First-principles data

compound; symmetry; case; theory; work function [eV]
(101̄0) CaTaN₂ surface; R3̄m, no. 166; slab thickness = 9.1 Å; r2SCAN+SOC; 3.72
(110) BaInP surface; P4/nmm, no. 129; slab thickness = 9.6 Å; hybrid DFT (HSE06); 3.55